| Formula | System | Functional | Remark | σ_11 for bulk material strained to match the film (axis 1 along the 3.10 Å in-plane cell edge, tension positive) [GPa] | Bulk stress σ_yy at the same strain (y in-plane and perpendicular to the 3.10 Å cell edge, tension positive) [GPa] | abs(σ_xy) of the bulk at equal strain (x ∥ 3.10 Å cell edge, xy = film plane) [GPa] | Diagonal component of the surface stress tensor along the 3.10 Å cell edge (tension positive) [N/m] | Diagonal component of the surface stress tensor perpendicular to the 3.10 Å lattice vector (tension taken as positive) [N/m] | Shear surface stress along the 3.10 Å cell edge (absolute value) [N/m] |
|---|---|---|---|---|---|---|---|---|---|
| free-standing β-Ga2O3 (100) slab (C2/m phase) with 6 cation layers | indexed on a 12.2 × 3.0 × 5.8 Å cell, at +2% biaxial strain, bare | r²SCAN+rVV10 | not checked against measurements | 5.25 | 4.30 | 0.00 | 3.62 | 2.24 | 0.00 |